Computed values

We ran HSE06 (relaxed in HSE06) on chlorine substituting for oxygen in amorphous InGaZnO$_4$ with a low density of 5.53 g/cm³ (O position, pre-defect bond distances (Å): 2.07 (Zn), 2.09 (In), 2.15 (In), 2.17 (Zn)) (remark: a learned potential made the glass; not checked against measurements; one site in one model; includes a lasting rearrangement of the glass) and found that its Fermi level, counted upwards from the conduction band minimum, at which the ion takes two electrons and parts into a neutral O vacancy and a distant ion (charge +1) is 0.31 eV. When Zn$_2$SnO$_4$ (P$_{4122}$) with Hf replacing 6.25% of the Zn atoms, i.e. 1.5×10²¹ Hf atoms per cm³ (neutral dopants periodically arranged on sites of symmetry 2 with 6-fold oxygen coordination, undoped lattice constants from r2SCAN, SOC omitted) is calculated with HSE06 on r²SCAN geometries (remark: not checked against measurements; another form is close in energy, and other methods may prefer it), the free electrons per dopant is 2.